{"compound": "OsPtRbO6", "space_group": "Imma", "method": "r²SCAN", "net moment [μB/atom]": 0.05}
{"compound": "C11H9NO2", "space_group": "P-1", "method": "r2SCAN+rVV10", "bulk over shear modulus": 2.97, "longitudinal sound speed [km/s]": 3.65, "transverse sound speed [km/s]": 1.76, "mean sound speed [km/s]": 1.98, "Debye temperature [K]": 281, "minimum lattice thermal conductivity [W/(m K)]": 0.91}